DFT-r2SCAN gives La2Cu2In3 (C2/m) an interband ε2 (0.5 eV) of 69, an interband ε2 (0.75 eV) of 59, an interband ε2 (1 eV) of 46, an interband ε2 (1.25 eV) of 34, an interband ε2 (1.5 eV) of 31 and an interband ε2 (2 eV) of 21. DFT-r2SCAN predicts that RbAuF6 (R-3) has a formation energy of -1.7 eV per atom. DFT-r2SCAN predicts that FeSc2S4 (Fd-3m) has an electron effective mass of 1.10 electron masses. r2SCAN+rVV10 gives (NH4)4(UO2)2(C2O4)3(SCN)2·2H2O (P-1) a mean Bader basin volume (U) of 14.8 Å³, a mean Bader basin volume (C) of 6.1 Å³, a mean Bader basin volume (O) of 16.2 Å³, a mean Bader basin volume (N) of 16.9 Å³, a mean Bader basin volume (H) of 2.5 Å³ and a mean Bader basin volume (S) of 29.3 Å³. DFT-r2SCAN predicts that La3BiO6 (R-3) has an elastic constant (C15) of 2.5 GPa. DFT-r2SCAN predicts that Y4Zn3Al (Pmmm) has a nearest neighbours (Y–Zn) of 3.07 Å and a nearest neighbours (Y–Al) of 3.10 Å. DFT-r2SCAN gives W6Ni6C (Fd-3m) an absorption of a small sphere in water (400 to 700 nm) of 12 μm²/μm³ and an absorption of a small sphere in water (700 to 1350 nm) of 3.4 μm²/μm³. DFT-r2SCAN predicts that ScZrTi2Sb2 (I4mm) has a states at Fermi level with spin-orbit coupling of 0.45 per eV per atom. DFT-r2SCAN gives MnCo2NiGa4 (R-3m) a field gradient Vzz (Mn) of -0.64 ×10²¹ V/m², a field gradient's asymmetry (Mn) of 0.00, a quadrupole coupling size (Mn) of 5.08 MHz, a highest NQR line (Mn) of 1.52 MHz, a field gradient Vzz (Co) of 0.64 ×10²¹ V/m² and a field gradient's asymmetry (Co) of 0.00. r2SCAN+rVV10 gives Sn2OF2 (C2/m) an electron effective mass of 0.73 electron masses. DFT-r2SCAN predicts that NbVNi (Imma) has a nearest neighbours (V–V) of 2.40 Å, a nearest neighbours (V–Ni) of 2.46 Å and a nearest neighbours (Nb–Ni) of 2.84 Å. DFT-r2SCAN predicts that Y4AsS2 (C2/m) has a states at the Fermi level of 0.45 per eV per atom. DFT-r2SCAN gives SrRhPF (P4/nmm) a nearest neighbours (Rh–P) of 2.35 Å and a nearest neighbours (Sr–F) of 2.47 Å. DFT-r2SCAN gives Sc4AgAl3 (I4/mmm) a nearest neighbours (Sc–Ag) of 2.94 Å and a nearest neighbours (Sc–Al) of 2.94 Å. r2SCAN+rVV10 gives C19H17Cl2PPd (P-1) an energy above hull of 140 meV/atom, a cohesive energy of 5.00 eV/atom and a density of 1.72 g/cm³. DFT-r2SCAN predicts that In6Sn (R-3) has a permittivity at 633 nm (ε1) of -38 and a permittivity at 633 nm (ε2) of 23.